Computed values

Mg11 Ni1 Sr1 (space group C2/m, no. 12), Mg_Ni^×, supercell size: 52 atoms by r2SCAN meta-GGA => density of states within about 0.4 eV of the Fermi level 0.497 states/eV per atom
Au1 Nb7 (space group P4/mmm, no. 123), Sc_Nb (site 3 of 3), substitution level 1/28 by SOGGA => density of states within about 0.4 eV of the Fermi level 0.878 states/eV per atom
C4 La1 Y1 (space group P4/nmm, no. 129) by v2-sregTM => density of states within about 0.4 eV of the Fermi level 0.287 states/eV per atom
C1 Mo1 N1 Ta1 (space group P3m1, no. 156), C_N^× (next to 6 Ta), supercell size: 32 atoms by r2SCAN meta-GGA => density of states within about 0.4 eV of the Fermi level 0.334 states/eV per atom
N5 Ta4 (space group I4/m, no. 87), As_N (4-fold site), substitution level 1/20 by optPBE-vdW => density of states within about 0.4 eV of the Fermi level 0.287 states/eV per atom
Al1 La2 Pd3 Si4 (space group P-4m2, no. 115), H_i^×, supercell size: 40 atoms by HISS => density of states within about 0.4 eV of the Fermi level 0.245 states/eV per atom
Os1 Ru1 Ta6 (space group C2/m, no. 12) by r2SCAN meta-GGA => density of states within about 0.4 eV of the Fermi level 0.526 states/eV per atom
Mo5 Nb2 V5 (space group C2/m, no. 12), Mo_Nb^×, supercell size: 36 atoms by r2SCAN meta-GGA => density of states within about 0.4 eV of the Fermi level 0.865 states/eV per atom
Co1 Cu2 (space group I4/mmm, no. 139), Fe_Cu, 5.56% Fe-doped by DFT (PBEsol) => density of states within about 0.4 eV of the Fermi level 0.860 states/eV per atom, spin polarisation near the Fermi level -59.88 %, net spin moment of the cell 16.5 μB, largest spin moment on one atom 2.544 μB
Ti2Rh9Zn (space group P4/mmm), neutral Rh-on-Ti antisite, 48-atom cell by HSE06 hybrid DFT => density of states within about 0.4 eV of the Fermi level 0.589 states/eV per atom
FeAl3Si2 (space group Pbcn) by HISS => density of states within about 0.4 eV of the Fermi level 0.200 states/eV per atom
La3 S1 Se2 (space group P-3m1, no. 164), Vac_La^× (next to 6 Se), supercell size: 24 atoms by vdW-DF3-opt2 => density of states within about 0.4 eV of the Fermi level 0.487 states/eV per atom
Al3 Ca2 Pt1 (space group P63/mmc, no. 194), Al_Pt^×, supercell size: 36 atoms by MS-PBEl => density of states within about 0.4 eV of the Fermi level 0.330 states/eV per atom
Pt3In2 (space group P63/mmc), Lu substituting for In (site 1 of 3), 1 in 16 by HSE06 hybrid DFT => density of states within about 0.4 eV of the Fermi level 0.157 states/eV per atom
molybdenum mononitride (MoN) (space group P3m1, no. 156), Pb_Mo, substitution level 1/18 by r2SCAN meta-GGA => density of states within about 0.4 eV of the Fermi level 0.518 states/eV per atom
C15 ytterbium dialuminide, Cd_Al, substitution level 1/16 by HSE06 hybrid DFT => density of states within about 0.4 eV of the Fermi level 0.441 states/eV per atom